{"formula": "interfacial Mn replacing Al in the CSL-matched Al3Sc(111)/AlN(000-1) interface with N-terminated wurtzite AlN", "case": "ground-state solute site, one solute per 1.16 nm² of interface, lattice-matched at 4:13 surface cells with a 13.9° twist, AlN strained by 3.2% and 3.2%", "xc": "DFT (r2SCAN)", "remark": "an idealized interface, with no sites tried inside the AlN", "smallest Mn-Al spacing around the Mn solute [Å]": 2.54, "smallest Mn-Sc spacing around the Mn solute [Å]": 2.85, "Bader charge of the Mn solute [e]": -0.44, "on-site moment of the Mn solute by Hirshfeld population analysis [Bohr magnetons]": 3.38, "Voronoi volume of the Mn solute [Å3]": 17.0}